First-principles data

| Formula | Symmetry | Method | Result |
|---|---|---|---|
| CaCdO₂ | P4/mmm, no. 123 | DFT (PBEsol) | calculated density 5.767 g/cm3; mean nearest-neighbour (NN) spacing 2.364 Å; average distance between Cd and its 6 nearest neighbours 2.368 Å; average distance between Ca and its 6 nearest neighbours 2.368 Å |
| MoCu2Al | F-43m | DFT (PBEsol) | calculated density 7.836 g/cm3; mean nearest-neighbour (NN) spacing 2.582 Å; lattice parameter along the a axis 5.962 Å; mean Mo-site bond distance (CN = 8) 2.582 Å |